DFT results

Bi2MnNiO6 (P21/c), Sn substituting for Bi, 1 in 8
functional: BEEF-vdW
remark: doubtful: the moment doesn't fit the electron count, so bands are partly filled on this k-mesh
total magnetic moment per cell: 20.62 μB
maximum local spin moment: 3.497 μB

InGaTe3 (P21/c), (001) surface, 5.5 Å film
functional: HSE06 hybrid DFT
specific surface energy: 0.13 J/m²

VRu3 (Pm-3m), (111) surface, 6.5 Å film
functional: rMS-RPBEl
E_vac − E_F: 4.68 eV

RuNiSi (P3m1), manganese at the nickel position (Mn_Ni) (next to 3 Ni, 6 Ru and 5 Si), 1 of 12 replaced
functional: r2SCAN meta-GGA
ΔE_sub: 0.10 eV

Ta2Rh3 (Fdd2)
functional: DFT (PBEsol)
DOS within ~0.4 eV of E_F: 0.662 states/eV per atom

In6AlP7 (R3m)
functional: DFT (PBEsol)
G_Hill: 33.66 GPa
Young's modulus (Voigt–Reuss–Hill average): 86.89 GPa
elastic stiffness c11: 120.9 GPa
elastic stiffness c12: 46.78 GPa

SnPtS4 (C2/m)
functional: rev-vdW-DF2
absorption edge at α = 10 μm⁻¹: 1.606 eV
reflectance (589 nm): 40.21 %
optical constant n at 589 nm: 3.992
extinction coefficient at 589 nm: 1.336
optical constant n at 193 nm: 1.951
extinction coefficient at 193 nm: 1.990

Th2NSbO, thin film exposing the (100) face, thickness of about 10 Å, with substitution of the outermost Th by Zr
functional: r2SCAN meta-GGA
E_vac − E_F: 3.48 eV

LaYAuSi3 (Fmmm), neutral Y vacancy, 24-atom cell
functional: HSE06 hybrid DFT
DOS within ~0.4 eV of E_F: 0.309 states/eV per atom

ScNi2Sb (Fm-3m)
functional: DFT (PBEsol)
length of lattice vector a: 6.171 Å

Ti4Mo (P2_1/m)
functional: DFT (PBEsol)
DOS within ~0.2 eV of E_F: 1.499 states/eV per atom
G_Hill: 27.30 GPa
Young's modulus (Voigt–Reuss–Hill average): 76.77 GPa
ν_VRH: 0.406
longitudinal wave velocity of the polycrystalline aggregate: 5.397 km/s
aggregate shear-wave velocity V_S: 2.145 km/s

Ti2V3W (R-3m)
functional: DFT (PBEsol)
DOS within ~0.4 eV of E_F: 1.716 states/eV per atom

Fr4ClBr3 (Pm-3m), neutral Br vacancy, 32-atom cell
functional: r2SCAN meta-GGA
average outward displacement of the defect's nearest neighbors: -0.004 Å
displacement d_max of the most displaced host atom: 0.004 Å

Ca8Sb5Te (I-4), neutral antimony vacancy (V_Sb) (site 2 of 2), 28-atom simulation cell, with respect to the elemental phases
functional: r2SCAN meta-GGA
defect formation energy: 1.78 eV

Ti4MoWCr6 (I4/mmm)
functional: MACE-MPA-0 (machine-learned potential)
aggregate shear-wave velocity V_S: 2.638 km/s
Debye temperature derived from elastic moduli: 366.5 K

YAgS2 (P3m1), neutral yttrium-on-silver antisite defect (Y_Ag), 36-atom simulation cell, with respect to the elemental phases
functional: r²SCAN+D3(BJ)-ATM
remark: doubtful: it includes the strain energy of another functional's geometry
defect formation energy: -1.19 eV

Ni9PbGe2 (P-3m1)
functional: optPBE-vdW
calculated energy gap: 0.00 eV

ordered Mo0.5W0.5O3 (P1)
functional: DFT (PBEsol)
direction-averaged optical dielectric constant: 6.206
n_avg (long-wavelength limit, mean over directions): 2.491

Hg5ZnTe6 (P3m1), neutral Te vacancy (site 6 of 6), 48-atom cell, from the pure elements
functional: DFT-LDA
remark: doubtful: it includes the strain energy of another functional's geometry
defect formation energy: 1.97 eV

Cs2RbScF6 (110) surface (Fm-3m), d_slab = 9.9 Å
functional: DFT (PBEsol)
specific surface energy: 0.28 J/m²

Zr2Rh2Ag (P4/mbm), (100) surface, 11.2 Å film
functional: WC
E_vac − E_F: 3.80 eV

SiWO5 (C2/c), indium at the silicon position (In_Si), 1 of 4 replaced
functional: DFT (PBEsol)
length of lattice vector a: 7.612 Å
unit cell dimension b: 7.595 Å
cell length c: 7.384 Å
average bond length at the dopant site (4 nearest neighbors): 2.005 Å
change in cell volume per atom: 3.587 %

CsRbTe3 (Cmc2_1)
functional: vdW-DF-cx
ΔE_f: -0.87 eV per atom

PdTl2Cl6 (Fm-3m)
functional: DFT (PBEsol)
V/N: 24.8 A^3/atom